Calculated properties

| crystal | symmetry | method | ωp [eV] | root-mean-square Fermi velocity [×10⁵ m/s] | λ × ρ0 [×10⁻¹⁶ Ω m²] | minimum unscreened plasma frequency [eV] | maximum plasma frequency [eV] | ρλ along the most favorable axis [×10⁻¹⁶ Ω m²] |
|---|---|---|---|---|---|---|---|---|
| Cs2Au2Tl | C2/c | r²SCAN | 1.59 | 3.25 | 67.6 | 1.39 | 1.77 | 54.7 |
| orthorhombic Ag7Zn3Ga2 | Fmmm | r²SCAN | 7.21 | 11.0 | 10.9 | 6.98 | 7.38 | 10.6 |
| tetragonal CaIrP | I41md | r²SCAN | 3.15 | 3.72 | 23.2 | 2.83 | 3.31 | 19.1 |
| monoclinic Y3RuRh | P21/c | r²SCAN | 2.10 | 2.54 | 30.6 | 1.65 | 2.56 | 21.8 |
| tetragonal TiFe2Pd9 | P4/mmm | r²SCAN | 3.65 | 4.34 | 19.1 | 2.72 | 4.04 | 16.1 |
| Zr2Ru5ZnSi2 | P4/mbm | r²SCAN | 2.71 | 2.90 | 21.9 | 2.08 | 3.65 | 13.1 |
| orthorhombic CuZn4Al | Fmmm | r²SCAN | 6.06 | 9.48 | 13.7 | 5.62 | 6.55 | 11.9 |
| Ca3Ni8Zn | R3m | r²SCAN | 2.48 | 2.23 | 20.2 | 2.01 | 2.69 | 17.8 |